Simulation summary

Q: What does GGA-PBEsol give for CoFe5Pt6 (Cmmm) (under 7.5 GPa)?
A: The longest distance from Co to its first shell of neighbours is 2.629 Å and the change in volume is -2.854 %.